When tetragonal TiVSi in #129 is calculated with DFT-LDA, the lowest optical phonon at the zone centre (negative if imaginary) is 162.9 cm⁻¹.
When orthorhombic Zr$_{3}$CuN in #63 is calculated with r2SCAN meta-GGA, the lowest optical phonon at the zone centre (negative if imaginary) is 90.93 cm⁻¹.
When monoclinic Ca$_{2}$CrTaO$_{6}$ in #12 is calculated with MACE-MPA-0+D3(BJ) (machine-learned potential), the lowest optical phonon at the zone centre (negative if imaginary) is 79.40 cm⁻¹.
We ran HSE06 hybrid DFT on orthorhombic AuAg$_{4}$In in #65 and found that its lowest optical phonon at the zone centre (negative if imaginary) is 65.37 cm⁻¹.
When CrPt12Zn3 in P4/mmm is calculated with DFT (PBEsol), the lowest optical phonon at the zone centre (negative if imaginary) is 44.43 cm⁻¹.
When trigonal RbNaIrF$_{6}$ in #149 is calculated with HISS, the lowest optical phonon at the zone centre (negative if imaginary) is -298.1 cm⁻¹.
When Cs2Ca2AsSb in P4mm is calculated with SevenNet-0 (machine-learned potential) (remark: doubtful: it relaxed to a cell whose proportions differ from the given one's by over 8%), the lowest optical phonon at the zone centre (negative if imaginary) is 35.99 cm⁻¹.
When FePt3Ni4 in Immm is calculated with EAM (force field), the lowest optical phonon at the zone centre (negative if imaginary) is 87.66 cm⁻¹.
When cubic Nb$_{2}$WMo in #225 is calculated with SevenNet-l3i5 (machine-learned potential), the lowest optical phonon at the zone centre (negative if imaginary) is 122.1 cm⁻¹.
When cubic TaCo$_{2}$ in #227 is calculated with r2SCAN meta-GGA (remark: doubtful), the lowest optical phonon at the zone centre (negative if imaginary) is 123.5 cm⁻¹.
We ran DFT (PBEsol) on tetragonal C$_{4}$H$_{12}$Cl$_{2}$CoN$_{20}$ in #104 (at 8 GPa) and found that its lowest optical phonon at the zone centre (negative if imaginary) is 76.19 cm⁻¹.
We ran SevenNet-l3i5 (machine-learned potential) on YLuAl2O6 in P4/mmm and found that its lowest optical phonon at the zone centre (negative if imaginary) is -266.1 cm⁻¹.
We ran MACE-MPA-0 (machine-learned potential) on trigonal RuPt$_{6}$Ag$_{3}$ in #156 and found that its lowest optical phonon at the zone centre (negative if imaginary) is 13.78 cm⁻¹.
We ran SevenNet-0 (machine-learned potential) on LuAsSb in P4/nmm and found that its lowest optical phonon at the zone centre (negative if imaginary) is -59.32 cm⁻¹.
When hexagonal MnAl$_{6}$Sn$_{2}$ in #189 is calculated with HSE06 hybrid DFT (remark: doubtful), the lowest optical phonon at the zone centre (negative if imaginary) is 60.07 cm⁻¹.
We ran SevenNet-l3i5 (machine-learned potential) on monoclinic Cu$_{2}$ZnPbSe$_{3}$Te in #8 and found that its lowest optical phonon at the zone centre (negative if imaginary) is 35.77 cm⁻¹.
When PdCdCu3 in C2/c is calculated with MACE-MPA-0 (machine-learned potential), the lowest optical phonon at the zone centre (negative if imaginary) is 32.90 cm⁻¹.
We ran DFT (PBEsol) on cubic HfSiO$_{4}$ in #216 and found that its lowest optical phonon at the zone centre (negative if imaginary) is 49.41 cm⁻¹, its mean electronic relative permittivity is 2.256, its long-wavelength refractive index (mean over directions) is 1.502 and its birefringence (extraordinary less ordinary index) is 0.000. In the lab, HfSiO4 (phase not stated) shows an electronic permittivity of 3.8.
We ran SevenNet-l3i5 (machine-learned potential) on monoclinic Cd$_{3}$Cu$_{3}$TeS$_{3}$Se$_{2}$ in #8 and found that its lowest optical phonon at the zone centre (negative if imaginary) is 31.94 cm⁻¹.
We ran rVV10 on triclinic C$_{12}$H$_{4}$I$_{4}$O$_{2}$S$_{4}$ in #2 (at 3 GPa) and found that its lowest optical phonon at the zone centre (negative if imaginary) is 47.85 cm⁻¹.
We ran MACE-MPA-0 (machine-learned potential) on orthorhombic Th$_{4}$N$_{2}$Sb$_{2}$SO in #21 and found that its lowest optical phonon at the zone centre (negative if imaginary) is 38.64 cm⁻¹.
We ran DFT (PBEsol) on tetragonal Hf$_{2}$FeCd in #123 and found that its lowest optical phonon at the zone centre (negative if imaginary) is 57.12 cm⁻¹.
When tetragonal MnIr$_{2}$Al$_{3}$ in #123 is calculated with MACE-MPA-0 (machine-learned potential), the lowest optical phonon at the zone centre (negative if imaginary) is 82.10 cm⁻¹.
We ran SevenNet-l3i5 (machine-learned potential) on rhombohedral Mn$_{2}$O$_{3}$ in #148 (-3% biaxial strain in (0001), no Poisson relaxation) (remark: doubtful) and found that its lowest optical phonon at the zone centre (negative if imaginary) is 27.17 cm⁻¹.
We ran EAM (force field) on tetragonal Cu$_{5}$Pt$_{3}$ in #123 and found that its lowest optical phonon at the zone centre (negative if imaginary) is 62.24 cm⁻¹.
We ran MACE-MPA-0 (machine-learned potential) on TaAsS in P4/nmm and found that its lowest optical phonon at the zone centre (negative if imaginary) is 57.11 cm⁻¹.
When rhombohedral Sn$_{3}$GeS$_{4}$ in #160 is calculated with DFT (PBEsol), the lowest optical phonon at the zone centre (negative if imaginary) is 38.39 cm⁻¹.
We ran r2SCAN meta-GGA on La2SiO5 in C2/c (+3% biaxial strain in the (001) plane) and found that its lowest optical phonon at the zone centre (negative if imaginary) is 51.75 cm⁻¹, its mean electronic relative permittivity is 3.317 and its long-wavelength refractive index (mean over directions) is 1.821. As measured, unstrained La2SiO5 (P21/c) has a refractive index of 1.855 (at 589 nm, middle principal value).
We ran PET-OMat-S (machine-learned potential) on LaYRu2CSi2 in Cm and found that its lowest optical phonon at the zone centre (negative if imaginary) is 123.8 cm⁻¹.
We ran PET-OMat-S (machine-learned potential) on hexagonal Li$_{4}$Pd$_{2}$GaAl in #187 and found that its lowest optical phonon at the zone centre (negative if imaginary) is -173.0 cm⁻¹.
When rhombohedral RbInBiH in #160 is calculated with PET-OMAD-S (machine-learned potential), the lowest optical phonon at the zone centre (negative if imaginary) is 54.30 cm⁻¹.
When tetragonal TaAs in #109 is calculated with DFT (PBEsol), the lowest optical phonon at the zone centre (negative if imaginary) is 125.5 cm⁻¹.